Simulation summary

MACE-MPA-0 (machine-learned potential) gives LaPtGaSi (Cmcm) a bulk modulus of 93 GPa. r²SCAN predicts that Co5Ni3 (Cmmm) (+1.5% uniaxial strain along [100]) has a net moment of 1.4 μB/atom. LDA predicts that Fe5Pb (Cmmm) (remark: doubtful: it includes the strain energy of another functional's geometry) has an energy of formation of 0.5 eV/atom. LDA predicts that C3H4I2O2 (P2_1/c) (under 1 GPa pressure) has a hole mass (harmonic mean over directions) of 1.962 m_e. PBEsol gives IrAgCu2Al4 (P3m1) a calculated band gap of 0.0 eV. r²SCAN predicts that MgHg3Se3Te (Amm2) has a volume of 30 Å³/atom. r2SCANh predicts that 4H-germanium (sheared by +1.5% between the [11-20] and [1-100] axes) has a calculated smallest direct gap of 0.630 eV and a median energy of the optical transitions of 3.970 eV. PBEsol predicts that Gd2NBi (P4/nmm) has a transverse speed of sound in a polycrystal of 1.863 km/s and an elastic Debye temperature of 216.9 K.